DFT results

carbon diselenide in Pbcn, #60 by HSE06+D3 (remark: doubtful) -> mean electron effective mass 1.24 electron masses
thiourea in Pmc2$_{1}$, #26 by r2SCAN+D3(BJ)-ATM+SOC -> mean electron effective mass 2.14 electron masses
RbKSe5 in Cm by DFT (LDA) -> mean electron effective mass 0.30 electron masses
C$_{10}$H$_{6}$Cl$_{2}$N$_{2}$S$_{2}$ in P$\bar{1}$, #2, pressurized to 1 GPa by r2SCAN+D3(BJ)-ATM -> mean electron effective mass 0.86 electron masses
CaGeTe$_{2}$ in P4/mmm, #123 by WC (remark: doubtful: the result may have an error that comes from the set-up or the analysis) -> mean electron effective mass 0.12 electron masses
TaIn$_{2}$PO$_{8}$ in Cmmm, #65, pressurized to 6 GPa by DFT-PBEsol -> mean electron effective mass 0.74 electron masses
TlInB2O6 in R-3, -3% biaxial strain in the (11-20) plane, other dimensions held by DFT-PBEsol -> mean electron effective mass 0.47 electron masses
Al$_{8}$Ga$_{2}$P$_{4}$Sb$_{5}$As in C2, #5, -1% equibiaxial strain in (001) by DFT (r2SCAN) -> mean electron effective mass 0.26 electron masses
Ca2AgCuS2F2 in P-4m2, on the lattice of Sr2AgCuS2F2 by optB88-vdW -> mean electron effective mass 0.30 electron masses
AgSeO2F in P21/m by DFT (r2SCAN) -> mean electron effective mass 0.81 electron masses
Ta4Ir5Sb5 in I-4 by DFT-PBEsol -> mean electron effective mass 0.57 electron masses
Pb5CdSeTe5 in P3m1, -2.4% biaxial strain in the (0001) plane by hybrid DFT (HSE06) -> mean electron effective mass 0.22 electron masses
LiO$_{2}$Cl in Cmcm, #63 by DFT (LDA) (remark: doubtful: it relaxed to a cell whose proportions differ from the given one's by over 8%) -> mean electron effective mass 1.14 electron masses
CdAu$_{2}$SiS$_{2}$Se$_{2}$ in C2, #5 by DFT (LDA) -> mean electron effective mass 0.17 electron masses
C$_{3}$H$_{9}$ClSi in P2$_{1}$/m, #11, pressurized to 1 GPa by rVV10 -> mean electron effective mass 0.54 electron masses
potassium niobate in P4mm, #99, -1% equibiaxial strain in (110) by DFT-PBEsol -> mean electron effective mass 0.39 electron masses